* copper zinc oxide CuZnO2 (P-6m2, hexagonal): DFT-r2SCAN density of states within about 0.2 eV of the Fermi level 0.246 states/eV per atom, mean Fermi velocity 3.561 10⁵ m/s, spin polarisation near the Fermi level -58.98 %, largest spin moment on one atom 0.632 μB
* alpha-germanium monotelluride, +2.25% biaxial strain in the (0001) plane, other dimensions held: DFT-PBE lowest optical phonon at the zone centre (negative if imaginary) 78.45 cm⁻¹
* lanthanum gallium aluminum oxide La2GaAlO6 (C2/m, monoclinic), +1% biaxial strain in the (001) plane, other dimensions held: DFT (LDA) mean electron mass 0.68 electron masses
* BiNiO2S (P4mm, tetragonal): r²SCAN+rVV10 density of states within about 0.2 eV of the Fermi level 0.521 states/eV per atom, spin polarisation near the Fermi level 10.62 %, largest spin moment on one atom 1.081 μB
* AuCuHgI4 (P222): MACE-MPA-0 (machine-learned potential) volume 38 Å³ per atom
* tantalum vanadium sulfide TaVS5 (I4mm, tetragonal): DFT-PBEsol volume 31 Å³ per atom
* zirconium nickel zinc germanide Zr2Ni2ZnGe (Amm2, orthorhombic), +2% uniaxial strain along [010]: DFT-PBEsol net moment 0.0 μB per atom
* HfSi3O8 (C2/m, monoclinic): GW (G0W0 from PBE) computed smallest direct gap 5.636 eV
* α-iron, +2.25% uniaxial strain along [110]: DFT-PBEsol net moment 2.2 μB per atom [experiment: unstrained Fe (Im-3m): saturation moment per atom = 2.22 μB (from saturation magnetisation)]
* HfSiC2 (P63mc, hexagonal): DFT-PBEsol (remark: without LO-TO splitting) top optical phonon 838 cm⁻¹
* gallium aluminum antimonide GaAlSb2 (P3m1, trigonal), -3% biaxial strain in the (11-20) plane: DFT-PBE lattice constant a 4.315 Å, lattice constant c 7.005 Å, density 4.879 g/cm³, mean distance to the nearest neighbour 2.645 Å, shortest distance from Ga to its first shell of neighbours 2.645 Å, longest distance from Ga to its first shell of neighbours 2.676 Å
* MoSSe (P-6m2, hexagonal), at 3 GPa: PBE+D3(BJ) lattice constant a 3.180 Å, lattice constant c 12.02 Å, density 6.528 g/cm³, mean distance to the nearest neighbour 2.453 Å, shortest distance from S to its first shell of neighbours 2.402 Å, longest distance from S to its first shell of neighbours 2.402 Å